Calculated properties

At the RPBE ΔSCF on r2SCAN+rVV10 geometries level, an O atom (bonded to C, and to Mo of the surface) of intact adsorbed RuCpEt(CO)2 on pristine molybdenum (110) substrate (at a coverage of 0.89/nm²) (remark: not checked against measurements) shows a core-level O 1s binding-energy shift (relative to O bonded to C in gaseous RuCpEt(CO)2, after adding the adsorbate-free surface's work function) of -3.28 eV.
According to r²SCAN, Rh at an interstitial site (Rh_i) in baddeleyite-type hafnia (charge state -1) (remark: such values missed their lab check) has an initial-state chemical shift of the oxygen 1s binding energy, referenced to the perfect lattice, for the atom with the higher value of 2 distinct kinds lying 2.9 Å from the centre of the defect of -0.22 eV and an O 1s binding-energy shift from the defect-free crystal in the initial-state approximation (average of 2 atoms 3.1 Å from the defect center) of -0.13 eV.
At the r2SCAN with HSE06 band edges level, Hf-site Pb (Pb_Hf) in HZO (HfZrO4) [Cmmm, orthorhombic] (remark: such peaks were too low in GaN) shows a photoluminescence peak energy for radiative recombination of a conduction-band electron with the defect in charge state -1 of 1.68 eV.
At the r2SCAN + spin-orbit coupling level, Nb5Cu4Si4 [I4/m, tetragonal] (after r2SCAN structural relaxation) shows an a-axis ρ₀λ figure of merit in the constant-mean-free-path approximation of 32.5 ×10⁻¹⁶ Ω m², a ρ₀λ product along c (constant mean free path approximation) of 23.6 ×10⁻¹⁶ Ω m² and a ρλ (constant λ, from direction-averaged σ) of 28.8 ×10⁻¹⁶ Ω m².
At the rev-vdW-DF2//r2SCAN+rVV10 level, the etch step *OH + *OH → *O + H2O(g) (H2O forming from OH and a neighbouring OH; once the site has reacted with 2 HBr) on clean (110) facet of rutile-structured TiO2 (in-plane supercell area: 1.15 nm2) (remark: not checked against measurements; sensitive to the slab's thickness; the initial surface may have a lower form) shows a kinetic barrier of 1.30 eV and an E_TS − E_products(ads) of 0.88 eV.
According to rev-vdW-DF2, solid Sc(C5Me5)2(CH2SiMe3) (CH2SiMe3 has SMILES C[Si](C)(C)[CH2-]) (molecular crystal, space group P21/c, 4 formula units per primitive cell) has a ⟨Sc–C⟩ of 2.480 Å, a shortest C···H contact between neighbouring molecules of 2.51 Å, a shortest intermolecular H···H distance of 2.18 Å and a shortest intermolecular C···C distance of 3.53 Å.
At the scalar-relativistic MP2 level, a two-atom system of uncharged Br and Xe in free space (lowest-lying state found, measured from the free-atom dissociation limit) (remark: not checked against measurements) shows an interatomic potential at 1.4 Å of 54.92 eV, an interatomic potential at 1.5 Å of 38.32 eV, an interatomic potential at 1.6 Å of 26.94 eV, an interatomic potential at 1.8 Å of 13.63 eV, an interatomic potential at 2 Å of 6.736 eV and an interatomic potential at 2.2 Å of 3.184 eV.
At the r2SCAN+rVV10 level, the reaction O-H* + SiMe2(nOct)(NMe2) → O-SiMe2(nOct)* + HNMe2 (SiMe2(nOct)(NMe2) = (dimethylamino)dimethyl(octyl)silane) on methylated amorphous SiO2 with 2.8 × 10¹⁴ Si-CH3/cm² and 1.4 × 10¹⁴ OH/cm² (SiOCH model) (2.90 nm² periodic slab model) (remark: one patch of a glass that a learned potential made; the slab may have a lower form) shows a net Bader charge of the reacting O atom at the TS of -1.60 e, a net Bader charge of the reacting H atom at the TS of 0.47 e, a net Bader charge of the reacting Si atom at the TS of 2.97 e and a net Bader charge of the reacting N atom at the TS of -1.32 e.